Q: What does Boltzmann equation in r²SCAN give for Hf7TiO16 (P1, triclinic)?
A: The share of the lattice thermal conductivity that is tunnelling between modes at 300 K by the Boltzmann equation in r2SCAN is 14.00 %, the ratio of the best direction's lattice thermal conductivity to the worst's at 300 K by the Boltzmann equation in r2SCAN is 1.39, the lattice thermal conductivity in its worst direction at 300 K by the Boltzmann equation in r2SCAN is 3.94 W/(m K), the mean width of the phonons, as a share of their frequency, in r2SCAN at 300 K is 2.3 % and the mean lattice thermal conductivity in r2SCAN at 300 K is 4.64 W/(m K).

Q: What does r2SCAN give for rhombohedral LaAlO3 (R-3c, rhombohedral)?
A: The formation energy is -3.62 eV/atom.
Experiment gives it a formation enthalpy of -1801.6 kJ/mol (perovskite, 298 K).